Formula & Case & Method & Remark & ²⁷Al isotropic hyperfine coupling constant [MHz] & ²⁷Al dipolar hyperfine coupling b (A$_{∥}$ = a$_{iso}$ + 2b) [MHz] \\
\hline
AlN & substitutional carbon on the nitrogen site paired with substitutional lithium on the aluminum site, charge 0, spin 1/2, about Cs symmetry, nucleus: Al with 3 N at 1.84 to 2.01 Å, 1 C at 1.90 Å and 2 Al at 2.53 Å, 1.9 Å from the atom with the most spin & HSE06 hybrid DFT & this charge is never the stable one; the isotropic part lacks core polarization & -33.7 & -0.61 \\
α-Al$_{2}$O$_{3}$ & substitutional hafnium on the aluminum site paired with substitutional zirconium on the aluminum site, charge +1, spin 1/2, about C3 symmetry, nucleus: Al with 6 O at 1.81 to 2.01 Å, 3.65 Å from the atom with the most spin, mean of 3 alike & PBEsol on HSE06 geometries & the isotropic part lacks core polarization & 4.80 & 0.37 \\